We ran r2SCAN on TlFe2S3 in P21/m and found that its distance to the next valence band of its spin is 0.00 eV.
When triclinic CuZn4(TeO3)4Cl2 in P-1 is calculated with r2SCAN, the energy above hull is 0.0 meV/atom, the cohesive energy is 3.69 eV/atom, the density is 4.87 g/cm³ and the formation energy with spin-orbit coupling is -1.268 eV/atom.
When Rb3Sc3HfS8 in R-3m is calculated with r2SCAN+rVV10, the distance to the next valence band is 0.00 eV.
When cubic intermetallic Ni7Cu in Fm-3m is calculated with r2SCAN, the magnetisation is 0.64 T and the spin polarisation at Fermi level is -73 %.